Task: estimate the DFT-HSE06 result for Bi substituting for Te (site 1 of 2) in Ge6S3SeTe2 (P1) (1 in 4).
Answer: calculated maximum gap around the Fermi energy 0.400 eV and calculated highest occupied to lowest unoccupied eigenvalue gap 0.000 eV

Task: estimate the DFT-PBEsol result for a neutral P vacancy (next to 1 Ga and 3 In) in In5GaP6 (C222) (24-atom cell).
Answer: calculated maximum gap around the Fermi energy 0.226 eV and calculated highest occupied to lowest unoccupied eigenvalue gap 0.000 eV

Q: What does r2SCANh give for a neutral O$_\text{i}$ center in CsTiO$_{6}$I (P312) (27-atom supercell)?
A: The calculated maximum gap around the Fermi energy is 3.248 eV and the calculated highest occupied to lowest unoccupied eigenvalue gap is 3.248 eV.

When undoped MgSe (zinc blende, F-43m) is measured, the band gap is 4.05 eV (300 K).
Task: estimate the DD-r2SCANH result for a Ge$_\text{Mg}$ center in zincblende MgSe (sublattice concentration 1/27).
Answer: calculated maximum gap around the Fermi energy 2.990 eV and calculated highest occupied to lowest unoccupied eigenvalue gap 2.990 eV